Computed values

1. Hf1 O8 Si2 Sn1 in #119, -3.6% biaxial strain in the (001) plane: MACE-MPA-0 (machine-learned potential) cell volume per atom 10.5 Å^3/atom